Calculated properties

transition state for conversion of Ta(OH)3Br2 and H2O into Ta(OH)4Br and HBr by homogeneous vapor-phase protonolysis, singlet path, step 1 of 2 by ωB97X-D3(BJ) → magnitude of ν_imag 80 1/cm, Hirshfeld charge of the first reactant fragment -0.14 e
(101) surface of α-cristobalite SiO2 with 4.9 Q³ silanols/nm², band of the antisymmetric Sn-N stretch of N bonded to two C and Sn (mixed with the skeletal bend at N bonded to two C and Sn; 2 modes per cell) at the reacting site after the step O-SiMe3* + Sn(NMe2)4 → O-Sn(NMe2)3* + SiMe3(NMe2) (earlier: SiMe3(NMe2) binds at O-H and loses NMe2 as HNMe2), 1.6 nm² cell by DFT (PBEsol) (remark: not checked against measurements; the product may have lower forms) → infrared band strength per cell for out-of-plane polarisation 6.7 km/mol
rutile SnO2 (P42/mnm), Ir on Sn's site, charge +1, spin 1, about D2h symmetry, nucleus: Ir with 6 O at 1.94 to 1.97 Å, part of the defect and with the most spin by hybrid DFT (HSE06) (remark: transition-metal guests' couplings missed their lab check; much of the isotropic part may be the PAW potential's error; the PAW potential made test molecules' isotropic parts too large; the orbital term is left out, and may be large; the isotropic part lacks core polarization; in a test radical the isotropic part was over 25% off the all-electron value) → smallest-magnitude principal value of the ¹⁹³Ir hyperfine tensor -59.4 MHz, principal value of A(¹⁹³Ir) of intermediate magnitude -91.5 MHz, principal ¹⁹³Ir hyperfine coupling constant (largest in magnitude) -92.0 MHz
In-As bond breaking by HF(aq) in InAs modeled as an In(OH)2(H2O)-AsH2 cluster, no further explicit waters, etchant at 1 mol/L, a path on which the metal first binds the new group by ωB97M-V/SMD//B3LYP-D4 (remark: this method missed its lab check; in ωB97M-V/SMD it lies below a neighboring minimum, so is no barrier from that side; includes the metal's uptake of water; the metal may hold too few waters) → free energy at 25 °C of the third activated complex (cleavage of the In-As bond) with the separated reactants taken as zero 20.4 kJ mol⁻¹
BN (F-43m), Cu on B's site, charge 0, spin 1, about C2v symmetry, nucleus: N with 3 B at 1.49 to 1.53 Å and 1 Cu at 1.79 Å, 1.79 Å from the atom with the most spin, mean of 2 alike by hybrid DFT (HSE06) → smallest-magnitude principal value of the ¹⁴N hyperfine tensor 0.43 MHz, nitrogen-14 hyperfine interaction tensor eigenvalue with the middle absolute value -1.01 MHz, A(¹⁴N) principal value (largest in magnitude) 10.1 MHz, core contribution to A_iso(¹⁴N) -3.84 MHz
InP (F-43m) with F on 3.12% of the P sites (6.1×10²⁰ cm⁻³), periodic array of neutral dopants, at the undoped r2SCAN+rVV10 lattice, site symmetry mm2, no spin-orbit coupling by LAK on r²SCAN geometries (remark: not checked against measurements; another form is close in energy, and other methods may prefer it; one dopant per cell can't show mixed charge states) → no. of free carriers per dopant (host conduction or valence band) 0.00
R3m InGaZnO4 with 11.1% of the In atoms replaced by Re (1.4×10²¹ cm⁻³), crystal with Ga and Zn in separate layers, periodic array of neutral dopants, at the undoped r2SCAN lattice, no spin-orbit coupling by LAK on r²SCAN geometries (remark: the same calculation in HSE06 missed its lab check) → Burstein–Moss shift ΔEBM (undoped host, rigid bands, same electron concentration) 1.323 eV, m*_opt (undoped host, rigid bands, same electron concentration) 0.466 m_0, rigid-band unscreened plasma energy of the pristine host at equal electron density 2.01 eV
Ta2C (ditantalum carbide) (P-3m1), Cr diffusing by the vacancy mechanism, on Ta's site, paired with a vacancy of Ta by DFT (r2SCAN) (remark: not checked against measurements; activation energies built on it missed their lab check) → Em in the (001) plane 3.29 eV, upper-bound activation energy for migration in three dimensions 4.83 eV, peak energy of the highest impurity–vacancy exchange step, measured from the most strongly bound impurity–vacancy pair 2.59 eV
Ge-Ge bond-breaking attack of HF2⁻(aq) on the GeH2(GeH3)-GeH3 cluster model of germanium, 6 further explicit waters, etchant at 1 mol/L, direct path with no adduct by LC-ωPBE-D3(BJ)/SMD//B3LYP-D4 (remark: this method missed its lab check) → ΔG(separated reactants → reactant complex) at 25 °C 24.6 kJ mol⁻¹, relative Gibbs energy ΔG of the intermediate (bond cleaved, incoming group bound to the central atom, 25 °C, separated reactants as zero) 166.2 kJ mol⁻¹, ΔG‡(TS2, H transfer) measured from the separated reactants at 25 °C 157.3 kJ mol⁻¹, relative Gibbs energy of the post-reaction complex (25 °C, separated reactants as zero) 35.8 kJ mol⁻¹
amorphous SiO_x (x = 1.75) in a supercell of composition Si40O70, reaction Si-O + HCl → Si-Cl + H-O of one molecule with one Si-O bond, at one 1.65 Å bond picked for a low transition state, with the attacked Si bonded to 3 O and 1 Si, and the leaving O to 2 Si at an angle of 146° to the bond by PBE0-D3(BJ) on r²SCAN+rVV10 geometries (remark: not checked against measurements; the glass is a bond-switching model) → encounter complex energy relative to the infinitely separated molecule and glass -0.46 eV
bare Si(100) slab with p(2×2) dimer buckling, C atom (bonded to N and 3 C; C-N 1.48 Å, C-C 1.52 to 1.53 Å) of intact adsorbed SiH2(NHtBu)2, coverage 0.42 per nm² by HSE06 ΔSCF on r²SCAN+rVV10 geometries (remark: its lab check passed, but had no case like this; at best metastable, as a reacted form is lower) → EB(C 1s) (adsorbate-free surface E_vac = 0, calibrated to one experimental line) 291.41 eV
clean monoclinic ZrO2(-111) surface, O atom (bonded to C, and to Zr of the surface; one of 2 alike) of intact adsorbed CO2, coverage 0.75 per nm² by HSE06 ΔSCF on r²SCAN+rVV10 geometries (remark: its lab check passed, but had no case like this) → EB(O 1s) (adsorbate-free surface E_vac = 0, calibrated to one experimental line) 536.47 eV, O 1s core-level shift with respect to the substrate line 1.29 eV
gaseous TaHCl4, name: tetrachlorohydridotantalum by binary-encounter-Bethe (BEB) theory on G0W0 levels//ωB97X-D3(BJ) (remark: not checked against measurements) → peak total electron-impact ionisation cross-section 18.2 Å², energy of the electron-impact ionisation cross-section maximum 69 eV
a-In-Ga-O (cation ratio In:Ga = 1:5), O atom (neighbours Ga at 1.84 Å (which has 4 O), Ga at 1.90 Å (5 O), Ga at 2.00 Å (5 O)), defect-free, quenched sample 2, 1 eV broadening, energy scale calibrated to ZnO's measured peak by r²SCAN with a full core hole (remark: not checked against measurements; a learned potential made the glass) → O K-edge XANES peak height (absolute cross section, peak 1 of 2) 1.36 Mb, O K-edge XAS intensity at the top of peak 2 of 2 (as a cross section) 0.89 Mb
the gas-phase abstraction Co(tmeda)Cl2 + NH2 → Co(CH3N(CH3)CH2CHN(CH3)CH3)Cl2 + NH3, tmeda: tetramethylethylenediamine by r²SCAN-D4//ωB97X-D3(BJ) (remark: the same calculation in ωB97M-V missed its lab check on transition metals' reaction enthalpies; spin-contaminated) → ΔHr(T = 298 K) -78.5 kJ mol⁻¹
amorphous Al2O3 on amorphous InGa3Zn2O8, O atom (bonded to 1 H at 1.00 Å, 1 Ga at 1.84 Å and 1 Zn at 2.02 Å; bonded to the added H; 0.7 Å into the amorphous InGa3Zn2O8 from the interface) at N on O's site with added H (charge +4; spin moment 2 μB; 0.4 Å into the amorphous InGa3Zn2O8 from the interface) in a stack by r²SCAN ΔSCF on HSE06 geometries (remark: atoms' shifts narrowly missed their lab check; one small model of the interface; the mean of any spin-split line; includes a wider rearrangement of the stack; an unsure alignment) → ΔBE (O 1s, same atom, with defect minus without) 1.98 eV